compound & symmetry & functional & remark & result & measured \\
\hline
SrV2O5 & Pmmn & r²SCAN+U & - & pressure coefficient of the band gap dE_g/dP -23.0 meV/GPa; calculated volumetric deformation potential of the energy gap 1.27 eV; calculated change in the smallest direct energy gap per unit volumetric strain 0.80 eV; d ln μ/d ln V of the magnetic moment μ 0.18; B 55.4 GPa & - \\
KLaFe(CN)6 & No. 163 & r²SCAN & - & pressure coefficient of the band gap dE_g/dP 113 meV/GPa; calculated volumetric deformation potential of the energy gap -3.43 eV; calculated change in the smallest direct energy gap per unit volumetric strain -3.42 eV; B 30.4 GPa & - \\
szmikite (MnSO4·H2O) & - & r²SCAN+U & - & pressure coefficient of the band gap dE_g/dP 25.7 meV/GPa; calculated volumetric deformation potential of the energy gap -1.05 eV; calculated change in the smallest direct energy gap per unit volumetric strain -1.25 eV; d ln μ/d ln V of the magnetic moment μ 0.02; B 40.9 GPa & - \\
NaAgMnTe2 & No. 156 & r²SCAN+rVV10 & - & pressure coefficient of the band gap dE_g/dP -49.3 meV/GPa; calculated volumetric deformation potential of the energy gap 1.55 eV; d ln μ/d ln V of the magnetic moment μ 0.07; B 31.5 GPa & - \\
Mg14NiMnO16 & No. 47 & r²SCAN+U & - & pressure coefficient of the band gap dE_g/dP -7.7 meV/GPa; calculated volumetric deformation potential of the energy gap 1.30 eV; d ln μ/d ln V of the magnetic moment μ 0.09; B 169 GPa & - \\
SrHfTe3 & No. 12 & r²SCAN+rVV10 & - & pressure coefficient of the band gap dE_g/dP -115 meV/GPa; calculated volumetric deformation potential of the energy gap 2.90 eV; calculated change in the smallest direct energy gap per unit volumetric strain 3.03 eV; B 25.3 GPa & - \\
Cs3Fe2S4 & No. 62 & r²SCAN+rVV10 & - & pressure coefficient of the band gap dE_g/dP 2.7 meV/GPa; calculated volumetric deformation potential of the energy gap -0.07 eV; calculated change in the smallest direct energy gap per unit volumetric strain -0.22 eV; d ln μ/d ln V of the magnetic moment μ 0.10; B 25.6 GPa & - \\
Ba2CaCu2HgO6 & P4/mmm & r²SCAN & - & pressure coefficient of the band gap dE_g/dP 2.2 meV/GPa; calculated volumetric deformation potential of the energy gap -0.18 eV; calculated change in the smallest direct energy gap per unit volumetric strain -1.34 eV; d ln μ/d ln V of the magnetic moment μ 0.16; B 83.9 GPa & Ba2CaCu2HgO6 (Hg-1212, P4/mmm): bulk modulus = 84 GPa (optimally doped) \\
SrBi6O4(PO4)4 & P-1 & r²SCAN & - & pressure coefficient of the band gap dE_g/dP 57.9 meV/GPa; calculated volumetric deformation potential of the energy gap -3.88 eV; B 67.1 GPa & - \\
LaY2N3 & No. 12 & r²SCAN & - & pressure coefficient of the band gap dE_g/dP -10.0 meV/GPa; calculated volumetric deformation potential of the energy gap 1.53 eV; calculated change in the smallest direct energy gap per unit volumetric strain 2.69 eV; B 153 GPa & - \\
CrF4 & No. 14 & r²SCAN+U+rVV10 & - & pressure coefficient of the band gap dE_g/dP -16.0 meV/GPa; calculated volumetric deformation potential of the energy gap 0.49 eV; calculated change in the smallest direct energy gap per unit volumetric strain 0.40 eV; d ln μ/d ln V of the magnetic moment μ 0.04; B 30.6 GPa & - \\
Sr2SmCu2GaO7 & No. 46 & r²SCAN & 4f levels left out; 4f moments left out & pressure coefficient of the band gap dE_g/dP 2.2 meV/GPa; calculated volumetric deformation potential of the energy gap -0.28 eV; calculated change in the smallest direct energy gap per unit volumetric strain -0.55 eV; d ln μ/d ln V of the magnetic moment μ 0.18; B 126 GPa & - \\
ZnCoF5 & No. 15 & r²SCAN+U & - & pressure coefficient of the band gap dE_g/dP -1.3 meV/GPa; calculated volumetric deformation potential of the energy gap 0.12 eV; calculated change in the smallest direct energy gap per unit volumetric strain 0.07 eV; d ln μ/d ln V of the magnetic moment μ 0.04; B 87.1 GPa & - \\
BiMn2InO6 & No. 146 & r²SCAN+U & - & pressure coefficient of the band gap dE_g/dP -21.5 meV/GPa; calculated volumetric deformation potential of the energy gap 2.96 eV; calculated change in the smallest direct energy gap per unit volumetric strain 3.60 eV; d ln μ/d ln V of the magnetic moment μ 0.17; B 137 GPa & - \\
Ho2Be2SiO7 & P-421m & r²SCAN & 4f levels left out & pressure coefficient of the band gap dE_g/dP 25.1 meV/GPa; calculated volumetric deformation potential of the energy gap -4.46 eV; calculated change in the smallest direct energy gap per unit volumetric strain -4.16 eV; B 177 GPa & - \\
Mg2CrV3O8 & R-3 & r²SCAN+U & - & pressure coefficient of the band gap dE_g/dP -8.7 meV/GPa; calculated volumetric deformation potential of the energy gap 1.57 eV; calculated change in the smallest direct energy gap per unit volumetric strain 1.16 eV; d ln μ/d ln V of the magnetic moment μ 0.20; B 180 GPa & - \\
C7H16F3NO3S & No. 2 & r²SCAN+rVV10 & - & pressure coefficient of the band gap dE_g/dP 292 meV/GPa; calculated volumetric deformation potential of the energy gap -2.91 eV; calculated change in the smallest direct energy gap per unit volumetric strain -2.99 eV; B 10.0 GPa & - \\
NiC2N4H2 & No. 58 & r²SCAN & - & pressure coefficient of the band gap dE_g/dP -22.6 meV/GPa; calculated volumetric deformation potential of the energy gap 0.81 eV; calculated change in the smallest direct energy gap per unit volumetric strain 1.02 eV; d ln μ/d ln V of the magnetic moment μ 0.03; B 35.9 GPa & - \\
Na2Ti3O7-type Li2Ti3O7 & - & r²SCAN & - & pressure coefficient of the band gap dE_g/dP 7.2 meV/GPa; calculated volumetric deformation potential of the energy gap -0.65 eV; calculated change in the smallest direct energy gap per unit volumetric strain -1.41 eV; B 89.9 GPa & - \\
C17H12Cl2N2O2Pb & No. 2 & r²SCAN+rVV10 & - & pressure coefficient of the band gap dE_g/dP -31.1 meV/GPa; calculated volumetric deformation potential of the energy gap 0.42 eV; calculated change in the smallest direct energy gap per unit volumetric strain 0.25 eV; B 13.4 GPa & - \\
C3H10Cl2N2O4 & P-1 & r²SCAN+rVV10 & - & pressure coefficient of the band gap dE_g/dP 60.3 meV/GPa; calculated volumetric deformation potential of the energy gap -1.02 eV; calculated change in the smallest direct energy gap per unit volumetric strain -1.08 eV; B 16.9 GPa & - \\
SrTe3O8 & No. 84 & r²SCAN & - & pressure coefficient of the band gap dE_g/dP 44.4 meV/GPa; calculated volumetric deformation potential of the energy gap -4.16 eV; calculated change in the smallest direct energy gap per unit volumetric strain -4.41 eV; B 93.5 GPa & - \\
CuSbAsO6 & No. 15 & r²SCAN & - & pressure coefficient of the band gap dE_g/dP -30.3 meV/GPa; calculated volumetric deformation potential of the energy gap 3.22 eV; calculated change in the smallest direct energy gap per unit volumetric strain 3.44 eV; d ln μ/d ln V of the magnetic moment μ 0.00; B 106 GPa & - \\
Cs2BaP2O6 & No. 166 & r²SCAN & - & pressure coefficient of the band gap dE_g/dP 73.0 meV/GPa; calculated volumetric deformation potential of the energy gap -4.09 eV; calculated change in the smallest direct energy gap per unit volumetric strain -4.18 eV; B 56.0 GPa & - \\